Computed values

Q: What does r2SCAN give for Hf2VAuC (P4/mmm)?
A: The computed band gap is 0.00 eV.

Task: estimate the r²SCAN+rVV10 result for Rb2Ce2VSe6 (C2/m).
Answer: energy of formation -1.62 eV per atom

Q: What does r²SCAN+rVV10 give for Y4N2Te3 (Pnna)?
A: The electron density of states mass is 2.9 m_e, the effective density of conduction states at 300 K is 1.3e+20 per cm³, the distance to the next conduction band is 0.00 eV, the hole mass is 0.46 m_e, the hole density of states mass is 0.81 m_e and the effective density of valence states at 300 K is 1.8e+19 per cm³.

Q: What does r²SCAN+U give for LiTl2Pu3O12 (C2/m)?
A: The energy above hull is 204 meV/atom and the density is 7.32 g/cm³.